Calculated properties

HgCo2S4 (space group Fd-3m) | r2SCAN | mean Bader basin volume (Hg): 23.1 Å³ | mean Bader basin volume (Co): 9.6 Å³ | mean Bader basin volume (S): 19.3 Å³
PtCuAsSe2 (space group Cmc2_1) | r2SCAN | volume: 19 Å³ per atom
CrFe4Rh5 (space group P4/mmm) | r2SCAN | permittivity at 633 nm (ε1): 5.4 | permittivity at 633 nm (ε2): 34
BiAu2Ca2Sb (space group Pm) | r²SCAN+rVV10 | mean Bader charge (Ca): 1.42 e | mean Bader charge (Au): -1.05 e | mean Bader charge (Bi): -0.37 e | mean Bader charge (Sb): -0.37 e